Calculated properties

The reaction O-H* + GeCl4 + H2O → O-GeCl3* + HCl + H2O (first ligand exchange) on α-cristobalite SiO2(101) surface with 4.9 single silanol groups/nm² (1.63 nm² cell) was studied in r²SCAN+rVV10 (remark: this method missed its lab check on barriers; a higher saddle may lie on the way; a lower path may exist), where its energy barrier relative to the adsorbed reactants equals 0.63 eV, its saddle-point energy relative to the reactant asymptote equals -0.65 eV, its reverse reaction barrier, measured from an intermediate equals 0.30 eV and its effective activation barrier E_eff (maximum height of any state above any preceding state, desorption included) equals 1.37 eV.